formula, system, theory, remark, shortest lattice parameter of the pseudocubic cell [Å], intermediate pseudocubic lattice parameter [Å], maximum pseudocubic lattice parameter [Å]
"monoclinic Hf0.5Zr0.5O2, space group P21/c, doped with lanthanum (12.5% of cation sites) and containing 3.12% compensating oxygen vacancies", "in-plane cell vectors of the polar phase's (001) plane scaled by +2% biaxial strain, own orientation of lowest energy, one special quasi-random Hf14Zr14La4O62 cell", DFT (r2SCAN), not checked against measurements, 5.216, 5.228, 5.414
"monoclinic (P21/c) HfO2 with Y on 12.5% of the cation sites, Ce on 6.25% of the cation sites and compensating vacancies on 3.12% of the O sites", "stress-free, one quasi-random Hf26Y4Ce2O62 cell", DFT (LDA), -, 5.141, 5.158, 5.293
t-HfO2 (space group P42/nmc) with 12.5% W on the cation sublattice and 6.25% compensating cation vacancies per cation site, "σ = 0, single SQS configuration, Hf26W4O64", DFT (r2SCAN), "not checked against measurements; the tetragonal cell is distorted, and is tetragonal only on average", 5.063, 5.114, 5.158
monoclinic (P21/c) ZrO2 with Er on 6.25% of the cation sites and compensating vacancies on 1.56% of the O sites, "stress-free, one quasi-random Zr30Er2O63 cell", DFT (LDA), not checked against measurements, 5.118, 5.181, 5.266
tetragonal (P42/nmc) Hf0.5Zr0.5O2 with Y on 12.5% of the cation sites and compensating vacancies on 3.12% of the O sites, "stress-free, one quasi-random Hf14Zr14Y4O62 cell", DFT-PBEsol, -, 5.099, 5.102, 5.137
tetragonal P42/nmc HfO2 with Ti substituting 6.25% of the cations, "in-plane cell vectors of the polar phase's (111) plane scaled by +1% biaxial strain, own orientation of lowest energy, one special quasi-random Hf30Ti2O64 cell", r2SCAN+rVV10, "not checked against measurements; the tetragonal cell is distorted, and is tetragonal only on average", 5.017, 5.066, 5.194
C-doped monoclinic Hf0.5Zr0.5O2 (P21/c) with 3.12% of cation sites substituted, "σ = 0, single SQS configuration, Zr16Hf15CO64", hybrid DFT (HSE06), not checked against measurements, 5.153, 5.175, 5.319
Pca2₁ ZrO2 with 6.25% Ce on the cation sites, "in-plane cell vectors of the polar phase's (111) plane scaled by -2% biaxial strain, own orientation of lowest energy, one special quasi-random Zr30Ce2O64 cell", DFT (LDA), not checked against measurements, 5.018, 5.032, 5.179
"Al/Ta co-substituted ZrO2 (monoclinic, P21/c) with cation fractions of 3.12% and 3.12%, respectively", "σ = 0, single SQS configuration, Zr30AlTaO64", DFT (r2SCAN), not checked against measurements, 5.138, 5.192, 5.333
"oxygen-deficient ZrO2 in the antipolar Pbca phase, with 4.69% of oxygen sites empty and no charge compensation", fully relaxed Zr32O61 supercell, DFT (LDA), not checked against measurements, 4.988, 4.996, 5.213
monoclinic (P21/c) ZrO2 with S on 3.12% of the anion sites, fully relaxed Zr32O62S2 supercell, r2SCAN+rVV10, not checked against measurements, 5.143, 5.244, 5.288
non-polar orthorhombic (Pbcn) Hf0.5Zr0.5O2 with Sn on 6.25% of the cation sites and uncompensated vacancies on 3.12% of the O sites, "stress-free, one quasi-random Hf15Zr15Sn2O62 cell", DFT (r2SCAN), not checked against measurements, 4.949, 5.218, 5.714